DFT results

At the PBEsol on r2SCAN+rVV10 geometries level, an unsupported (100) thin film of β-phase (C2/m) Ga2O3 with a thickness of 6 cation layers (indexed with a = 12.2 Å, b = 3.0 Å, c = 5.8 Å, (2×1) slab, each surface with 1 adsorbed H2O per 35 Å²) (remark: not checked against measurements) shows an energy relative to the bulk β (C2/m) phase and free H2O at 0 K of 54.0 meV per cation.